First-principles data

At the PBE level, a neutral Si antisite on the Ni site in CoNiSi₄ [R3̄m] (calculated in a cell of 24 atoms) shows a density of states N(E) averaged over approximately EF ± 0.4 eV of 0.265 states/eV per atom.

At the r2SCAN+rVV10 level, Bi substituting for Te in ReTe₂ [Pa3̄] (dopant: Bi, 12.5%) shows a density of states N(E) averaged over approximately EF ± 0.4 eV of 0.860 states/eV per atom.

At the PBEsol level, a neutral Te antisite on the Se site in Mn₃SeTe₂ [P3̄m1] (calculated in a cell of 24 atoms) shows a density of states N(E) averaged over approximately EF ± 0.4 eV of 0.746 states/eV per atom, a spin polarization near EF of -37.47 %, a net spin magnetic moment per cell of 50.23 Bohr magnetons and a largest local magnetic moment (spin contribution) of 3.929 Bohr magnetons.

At the TPSS level, a neutral As antisite on the Ge site (next to 6 Ge) in Ge₅As₃ [Pm3̄m] (calculated in a cell of 32 atoms) shows a density of states N(E) averaged over approximately EF ± 0.4 eV of 0.427 states/eV per atom.